DFT results

Calculations on an F atom (in F3Si; bonded to Si; one of 2 alike) of reacted SiF4 (split into F3Si (on Al, F and O) and F (on Al)) on amorphous Al2O3 with 7.2 F per nm² (coverage 0.90 per nm²) with HSE06 ΔSCF on r2SCAN+rVV10 geometries (remark: not checked against measurements; one small patch, and a learned potential made the glass; the surface is metastable, as it has a lower form; other products may be lower) yield a core-level F 1s binding-energy shift (relative to F bonded to Si in gaseous SiF4) of -1.09 eV.

With HSE06 ΔSCF on r2SCAN geometries, we obtain for a F–Li defect pair (F_O–Li_Zn) in monoclinic InGaZnO4 [#10] (Ga and Zn ordered in rows, charge 0, on the O site with 1 Zn at 1.98 Å and 3 In at 2.15 to 2.17 Å, atom: F with 1 Li at 2.10 Å and 3 In at 2.27 to 2.29 Å, part of the defect) (remark: such values missed their lab check, which had only other elements) a core-level F 1s binding-energy shift (relative to F on O's site at charge +1) of -0.57 eV.

Calculations on an F atom (in F3S; bonded to S; one of 3 alike) of reacted SF6 (split into F3S (on Ni) and 3 × F (on Si)) on clean (010)-oriented NiSi surface (Pnma convention, b shorter than a and c) (areal coverage of 0.89 per square nanometer) with r2SCAN ΔSCF on r2SCAN+rVV10 geometries (remark: not checked against measurements; the thin slab distorts; the surface is metastable, as it has a lower form; other products may be lower) yield a core-level F 1s binding-energy shift (relative to F bonded to S in gaseous SF6, after adding the adsorbate-free surface's work function) of -3.68 eV, an initial-state part of the F 1s shift (relative to F bonded to S in gaseous SF6, after adding the adsorbate-free surface's work function) of 0.18 eV and a final-state (screening) part of the F 1s shift (relative to F bonded to S in gaseous SF6, after adding the adsorbate-free surface's work function) of -3.86 eV.

Calculations on an F atom (in FXe; bonded to Xe) of reacted XeF2 (split into FXe (on O) and F (on Si)) on a-SiO2 functionalized with OH at 4.1 groups/nm² (areal coverage of 0.69 per square nanometer) with r2SCAN ΔSCF on r2SCAN+rVV10 geometries (remark: not checked against measurements; one small patch, and a learned potential made the glass; the surface is metastable, as it has a lower form; other products may be lower; less sure, as electrons probably drifted into a level that the hole pulls down) yield a core-level F 1s binding-energy shift (relative to F bonded to Xe in gaseous XeF2) of -1.33 eV and a final-state (screening) part of the F 1s shift (relative to F bonded to Xe in gaseous XeF2) of -1.18 eV.

Calculations on an F atom (bonded to Ta, and to Al of the surface) of intact adsorbed TaF5 on pristine RuAl (110) facet (areal coverage of 1.00 per square nanometer) with r2SCAN ΔSCF on r2SCAN+rVV10 geometries (remark: not checked against measurements) yield a core-level F 1s binding-energy shift (relative to F bonded to Ta in gaseous TaF5, 1.84 Å from its heavy neighbour, after adding the adsorbate-free surface's work function) of -3.99 eV, an initial-state part of the F 1s shift (relative to F bonded to Ta in gaseous TaF5, 1.84 Å from its heavy neighbour, after adding the adsorbate-free surface's work function) of -1.24 eV and a final-state (screening) part of the F 1s shift (relative to F bonded to Ta in gaseous TaF5, 1.84 Å from its heavy neighbour, after adding the adsorbate-free surface's work function) of -2.75 eV.

With PBEsol ΔSCF on r2SCAN geometries, we obtain for F on O's site next to N on O's site in bixbyite In2O3 [Ia-3] (charge 0, atom: F with 4 In at 2.24 to 2.53 Å, 4 O at 2.68 to 2.87 Å and 1 N at 2.88 Å, part of the defect) (remark: such values missed their lab check, which had only other elements) a core-level F 1s binding-energy shift (relative to F on O's site at charge +1) of -0.57 eV.

Calculations on an F atom (bonded to W; F-W 1.82 Å; one of 2 alike) of intact adsorbed WF6 on pristine AlN (10-10) facet (areal coverage of 1.08 per square nanometer) with HSE06 ΔSCF on r2SCAN+rVV10 geometries (remark: not checked against measurements; partly dissociated, with a bond stretched by over 18%; at best metastable, as a reacted form is lower; less sure, as electrons probably drifted into a level that the hole pulls down) yield a core-level F 1s binding-energy shift (relative to F bonded to W in gaseous WF6) of -2.38 eV.

Calculations on an F atom (in F5Mo; bonded to Mo, and to Hf of the surface; one of 2 alike) of reacted MoF6 (split into F5Mo (on Hf and O) and F (on Hf)) on pristine (-111) facet of m-HfO2 (areal coverage of 0.76 per square nanometer) with HSE06 ΔSCF on r2SCAN+rVV10 geometries (remark: not checked against measurements; other products may be lower) yield a core-level F 1s binding-energy shift (relative to F bonded to Mo in gaseous MoF6) of -2.52 eV.